Q: What does r²SCAN give for orthorhombic Li4Sr3As2P2 (space group Immm, No. 71)?
A: The average partial charge on lithium by Bader partitioning is 0.86 e, the average partial charge on strontium by Bader partitioning is 1.39 e, the average partial charge on arsenic by Bader partitioning is -2.29 e and the average partial charge on phosphorus by Bader partitioning is -1.49 e.

Task: estimate the r²SCAN+U result for Ca3Cd3CoO8 (space group R-3m).
Answer: largest sphere-integrated spin magnetic moment 1.17 μ_B